DFT results

* Nb2HgZn2Al2Si2 (space group Cmcm, orthorhombic): r2SCAN meta-GGA heat of formation -0.3 eV/atom
* Zr6SnSi2 (space group P-62m): r2SCAN meta-GGA heat of formation -0.6 eV/atom
* SrIn2RuO6 (space group Pnma): r2SCAN meta-GGA heat of formation -1.9 eV/atom
* Bi2NiHfO6 (space group P-1): r²SCAN+U+rVV10 heat of formation -2.0 eV/atom
* Ti15MnC15H (space group R-3m, rhombohedral): r2SCAN meta-GGA heat of formation -0.9 eV/atom
* ScSi3N5 (space group P2_1/m, monoclinic): r2SCAN meta-GGA heat of formation -1.4 eV/atom
* Pt2Te3 (space group P-3m1, trigonal): r²SCAN+rVV10 heat of formation -0.2 eV/atom
* Mg5CrAs4 (space group P-3m1, trigonal): r²SCAN+rVV10 heat of formation -0.6 eV/atom
* Nd2PdPb (space group P2_1/m, monoclinic): r2SCAN meta-GGA heat of formation -0.7 eV/atom
* Mo3Fe2C (space group P4_132, cubic): r2SCAN meta-GGA heat of formation 0.1 eV/atom
* Co2TaO6 (space group P-31m): r2SCAN meta-GGA heat of formation -1.9 eV/atom
* Y2CoSe2F4 (space group P2/m, monoclinic): r²SCAN+rVV10 heat of formation -3.1 eV/atom
* Mg3HgO4 (space group Pmn2_1, orthorhombic): r2SCAN meta-GGA heat of formation -2.2 eV/atom
* Au2IrWSe6 (space group P6_3/mcm, hexagonal): r²SCAN+rVV10 heat of formation 0.0 eV/atom
* Ga5Si (space group P-1, triclinic): r2SCAN meta-GGA heat of formation 0.0 eV/atom
* Mg7VO8 (space group P4/mmm, tetragonal): r²SCAN+U heat of formation -2.9 eV/atom